DFT results

According to MS-B86bl, La_W in hexagonal tungsten disilicide (1 in 9) (remark: doubtful: it includes the strain energy of another functional's geometry) has a substitution energy of 3.87 eV.
According to SevenNet-0 (machine-learned potential), Sn substituting for Ga (next to 3 As and 1 Se) in Ga5As3Se3 [Pmm2] (1 in 30) has a substitution energy of 0.77 eV.
At the HSE06 level, Ge substituting for Nb in Nb2AlC MAX phase [P63/mmc] (1 in 16) shows a substitution energy of 4.68 eV.
At the HSE06+D3(BJ) level, Hf_In (6-fold site) in rhombohedral In3Se4 [R-3m] (1 in 12) shows a substitution energy of -0.68 eV.
According to LDA, Re_Hf in CdI2-type hafnium disulfide (1 in 9) (remark: doubtful: it includes the strain energy of another functional's geometry) has a substitution energy of 4.92 eV.
At the SevenNet-0 (machine-learned potential) level, Sn_In in monoclinic Cu4In [C2/c] (1 in 6) shows a substitution energy of -0.04 eV.
According to r²SCAN+D3(BJ), Re_Mo (site 2 of 2) in orthorhombic WTiMo2S8 [Pmm2] (1 in 4) has a substitution energy of 0.27 eV.
At the HSE06 level, Hg_In in tetragonal Ti3Ir4In [P4/mmm] (1 in 4) (remark: doubtful: it includes the strain energy of another functional's geometry) shows a substitution energy of 1.03 eV.
According to PBEsol, Ni_Pt (site 2 of 4) in tetragonal Sc2NbPt9 [P4/mmm] (1 in 18) has a substitution energy of 0.74 eV.
At the r2SCAN level, Sb_Se in monoclinic silver selenite [P2_1/c] (1 in 8) (remark: doubtful: two programs disagree under PBEsol) shows a substitution energy of -0.07 eV.
According to r2SCAN, P_Se in monoclinic SnGeSeTe [Cm] (1 in 9) (remark: doubtful: it includes the strain energy of another functional's geometry) has a substitution energy of 0.95 eV.
According to PBEsol, Hg_Ag in tetragonal Mg3La4Ag [P4/mmm] (1 in 4) has a substitution energy of -0.61 eV.
According to r²SCAN+SOC, Mg_Bi in orthorhombic HfZrBi [Pnma] (1 in 8) (remark: doubtful: it includes the strain energy of another functional's geometry) has a substitution energy of 1.83 eV.
At the LDA level, Cd_Ga in tetragonal BaMgGa [P4/nmm] (1 in 8) (remark: doubtful: it includes the strain energy of another functional's geometry) shows a substitution energy of 0.40 eV.
At the PET-MAD-S 1.6 (machine-learned potential) level, Pb substituting for Bi in Zr2BiAs [P63/mmc] (1 in 8) shows a substitution energy of 0.70 eV.
At the PBEsol level, Ge_Sb in hexagonal Sc4CuC2Sb [P-6m2] (1 in 4) shows a substitution energy of 0.23 eV.